PBE0-D3(BJ)//ωB97X-D3(BJ) gives the gas-phase dissociative electron attachment e⁻ + Al(NEtMe)3 → Al(NEtMe)2⁻ + NEtMe (remark: not checked against measurements) a thermochemical onset at 0 K of 2.60 eV.